Simulation summary

formula  space group  system  method  conduction band minimum below the vacuum level [eV]
Sb2Te3  R-3m  sheet, 3 layers  r2SCAN+D3(BJ)  4.24
KCdCl3  Pnma  (010) surface, 4.1 Å film  HSE06 hybrid DFT  2.89